{"compound": "ZrIn5", "space_group": "Cm", "method": "r²SCAN", "free-carrier plasma frequency [eV]": 5.00, "rms Fermi velocity ⟨v_F²⟩^(1/2) [×10⁵ m/s]": 7.04, "product of electrical resistivity ρ and carrier mean free path λ [×10⁻¹⁶ Ω m²]": 15.2, "ħω_p,min [eV]": 4.42, "largest principal plasma frequency [eV]": 5.61, "best-axis ρλ [×10⁻¹⁶ Ω m²]": 13.5}
{"compound": "Mn3Al5", "space_group": "Cmmm", "method": "r²SCAN", "free-carrier plasma frequency [eV]": 3.11, "rms Fermi velocity ⟨v_F²⟩^(1/2) [×10⁵ m/s]": 3.76, "product of electrical resistivity ρ and carrier mean free path λ [×10⁻¹⁶ Ω m²]": 20.9, "ħω_p,min [eV]": 2.90, "largest principal plasma frequency [eV]": 3.41, "best-axis ρλ [×10⁻¹⁶ Ω m²]": 18.0}
{"compound": "Hf2PS", "space_group": "R3m", "method": "r²SCAN", "free-carrier plasma frequency [eV]": 4.35, "rms Fermi velocity ⟨v_F²⟩^(1/2) [×10⁵ m/s]": 4.72, "product of electrical resistivity ρ and carrier mean free path λ [×10⁻¹⁶ Ω m²]": 12.6, "ħω_p,min [eV]": 4.04, "largest principal plasma frequency [eV]": 4.90, "best-axis ρλ [×10⁻¹⁶ Ω m²]": 9.76}
{"compound": "Mg2In12Sn5", "space_group": "C2/m", "method": "r²SCAN", "free-carrier plasma frequency [eV]": 5.28, "rms Fermi velocity ⟨v_F²⟩^(1/2) [×10⁵ m/s]": 8.44, "product of electrical resistivity ρ and carrier mean free path λ [×10⁻¹⁶ Ω m²]": 15.9, "ħω_p,min [eV]": 4.39, "largest principal plasma frequency [eV]": 6.24, "best-axis ρλ [×10⁻¹⁶ Ω m²]": 12.6}
{"compound": "Rh9IrZn2", "space_group": "P4/mmm", "method": "r²SCAN", "free-carrier plasma frequency [eV]": 4.71, "rms Fermi velocity ⟨v_F²⟩^(1/2) [×10⁵ m/s]": 3.43, "product of electrical resistivity ρ and carrier mean free path λ [×10⁻¹⁶ Ω m²]": 8.30, "ħω_p,min [eV]": 3.76, "largest principal plasma frequency [eV]": 5.12, "best-axis ρλ [×10⁻¹⁶ Ω m²]": 7.15}
{"compound": "Ba2AuAl4Ge3", "space_group": "P-4m2", "method": "r²SCAN", "free-carrier plasma frequency [eV]": 3.27, "rms Fermi velocity ⟨v_F²⟩^(1/2) [×10⁵ m/s]": 6.18, "product of electrical resistivity ρ and carrier mean free path λ [×10⁻¹⁶ Ω m²]": 32.2, "ħω_p,min [eV]": 1.50, "largest principal plasma frequency [eV]": 3.86, "best-axis ρλ [×10⁻¹⁶ Ω m²]": 23.8}
{"compound": "Sc2HfIr3Ge3", "space_group": "Amm2", "method": "r²SCAN", "free-carrier plasma frequency [eV]": 3.98, "rms Fermi velocity ⟨v_F²⟩^(1/2) [×10⁵ m/s]": 5.09, "product of electrical resistivity ρ and carrier mean free path λ [×10⁻¹⁶ Ω m²]": 17.8, "ħω_p,min [eV]": 1.85, "largest principal plasma frequency [eV]": 6.35, "best-axis ρλ [×10⁻¹⁶ Ω m²]": 7.90}
{"compound": "Cu3Sn4", "space_group": "C2/m", "method": "r²SCAN", "free-carrier plasma frequency [eV]": 6.82, "rms Fermi velocity ⟨v_F²⟩^(1/2) [×10⁵ m/s]": 10.3, "product of electrical resistivity ρ and carrier mean free path λ [×10⁻¹⁶ Ω m²]": 11.5, "ħω_p,min [eV]": 6.43, "largest principal plasma frequency [eV]": 7.36, "best-axis ρλ [×10⁻¹⁶ Ω m²]": 9.92}
{"compound": "LaMg2Pd4Zn", "space_group": "R-3m", "method": "r²SCAN", "free-carrier plasma frequency [eV]": 4.44, "rms Fermi velocity ⟨v_F²⟩^(1/2) [×10⁵ m/s]": 4.97, "product of electrical resistivity ρ and carrier mean free path λ [×10⁻¹⁶ Ω m²]": 13.7, "ħω_p,min [eV]": 4.40, "largest principal plasma frequency [eV]": 4.45, "best-axis ρλ [×10⁻¹⁶ Ω m²]": 13.7}
{"compound": "Li(O2)4", "space_group": "P2/m", "method": "r²SCAN+rVV10", "free-carrier plasma frequency [eV]": 0.76, "rms Fermi velocity ⟨v_F²⟩^(1/2) [×10⁵ m/s]": 1.36, "product of electrical resistivity ρ and carrier mean free path λ [×10⁻¹⁶ Ω m²]": 138, "ħω_p,min [eV]": 0.12, "largest principal plasma frequency [eV]": 1.10, "best-axis ρλ [×10⁻¹⁶ Ω m²]": 78.5}
{"compound": "Ba8RhAu2Sb", "space_group": "P2/m", "method": "r²SCAN", "free-carrier plasma frequency [eV]": 1.30, "rms Fermi velocity ⟨v_F²⟩^(1/2) [×10⁵ m/s]": 2.40, "product of electrical resistivity ρ and carrier mean free path λ [×10⁻¹⁶ Ω m²]": 74.7, "ħω_p,min [eV]": 1.04, "largest principal plasma frequency [eV]": 1.51, "best-axis ρλ [×10⁻¹⁶ Ω m²]": 55.1}
{"compound": "MnCr2Se6", "space_group": "C2/m", "method": "r²SCAN+rVV10", "free-carrier plasma frequency [eV]": 3.25, "rms Fermi velocity ⟨v_F²⟩^(1/2) [×10⁵ m/s]": 4.65, "product of electrical resistivity ρ and carrier mean free path λ [×10⁻¹⁶ Ω m²]": 22.6, "ħω_p,min [eV]": 2.57, "largest principal plasma frequency [eV]": 3.73, "best-axis ρλ [×10⁻¹⁶ Ω m²]": 16.9}